Compound & Symmetry & Method & Relative energy vs. the P6322 polymorph [meV atom⁻¹] \\
\hline
α-cristobalite SiO2 & P41212 & GGA-PBE & -2.64 \\